DFT results

optB88-vdW run on ZrGeHf₄O₁₂ (space group I222, No. 23) (remark: doubtful: it includes the strain energy of another functional's geometry) finished: mixing energy relative to GeHf₂O₆ and ZrHf₂O₆ in the C222 structure = -2.120 meV per atom